DFT results

Calculations on the (0001) surface of C40 NbSi2 (P6422) (8.8 Å film) with vdW-DF-C09 yield a calculated bandgap of 0.00 eV. When bulk NbSi2 (P6222) is measured, the band gap is 0 eV (a metal, no gap).

With GGA-PBEsol, we obtain for the trigonal MgZn$_{5}$O$_{6}$(10-10) surface (P31m) (thickness t = 4.9 Å) a calculated bandgap of 1.94 eV.

With PET-OMat-S+D3(BJ) (machine-learned potential), we obtain for the rhombohedral GaAlO$_{3}$(11-20) surface (R-3) (thickness t = 9.9 Å) a γ$_{surf}$ of 1.97 J m⁻².

With GGA-PBEsol, we obtain for the (100) surface of Si5C (I-4m2) (5.4 Å film, hydrogen-capped) an E$_{vac}$ − E$_{CBM}$ of 3.90 eV.

With GGA-PBE, we obtain for a strontium-on-rubidium substitution in tetragonal RbAu$_{4}$In$_{2}$ (I4/mcm) (sublattice concentration 1/4) a D(E) averaged from about 0.4 eV below to about 0.4 eV above E$_{F}$ of 0.346 states/eV per atom.

With PBE0@PBE, we obtain for the (110) surface of Mg2CdO3 (I4/mmm) (6.7 Å film) an E$_{vac}$ − E$_{CBM}$ of 2.55 eV.

With PET-OMAD-S (machine-learned potential), we obtain for ScInN2 (P4/mmm) a compression modulus of 182 GPa.

With GGA-PBEsol, we obtain for a neutral vacancy on the iron sublattice in gamma-NaFeO$_{2}$ (supercell size: 32 atoms) a calculated largest E$_{g}$ near the Fermi energy of 0.398 eV and a calculated HOMO-LUMO energy gap ΔE$_{HL}$ of 0.000 eV.